DFT-r2SCAN gives rhodium on the platinum sublattice at the γ$_{us}$ configuration for (111) slip by 1/6[11$\bar{2}$] in platinum (Pt) in Fm$\bar{3}$m, No. 225 (remark: this method probably overstates the magnetism) a magnetic moment of Rh (on the site nearest the fault plane) of 0.82 μB and a magnetic moment of Rh (far from the fault) of 0.68 μB.
DFT-r2SCAN predicts that vacancy-assisted Rh migration in AlNTi$_{2}$ in P6$_{3}$/mmc, No. 194 (Al-site substitutional–vacancy pair, vacancy also on the Al site) has a magnetic moment of Rh (at the transition state) of 0 μB, a relaxation volume (at the transition state) of 0.5 Å³, a shortest Rh-Ti distance (at the transition state) of 2.78 Å and a shortest Rh-Al distance (at the transition state) of 2.79 Å.